Simulation summary

When In6MgY5 [Immm, no. 71] is calculated with DFT-r2SCAN, the interband contribution to ε_2 at 0.5 eV is 86, the interband contribution to ε_2 at 0.75 eV is 48, the interband contribution to ε_2 at 1 eV is 30, the interband contribution to ε_2 at 1.25 eV is 24, the interband contribution to ε_2 at 1.5 eV is 22 and the interband contribution to ε_2 at 2 eV is 21.
When Tl8Bi [I4/mmm] is calculated with DFT-r2SCAN, the interband contribution to ε_2 at 3 eV is 8.6 and the interband contribution to ε_2 at 5 eV is 3.8.
When Sc2RuGeSi [C2/m] is calculated with DFT-r2SCAN, the interband contribution to ε_2 at 3 eV is 15 and the interband contribution to ε_2 at 5 eV is 9.0.
We ran DFT-r2SCAN on hcp lead [P6_3/mmc, no. 194] and found that its interband contribution to ε_2 at 0.5 eV is 49, its interband contribution to ε_2 at 0.75 eV is 29, its interband contribution to ε_2 at 1 eV is 23, its interband contribution to ε_2 at 1.25 eV is 20, its interband contribution to ε_2 at 1.5 eV is 19 and its interband contribution to ε_2 at 2 eV is 25.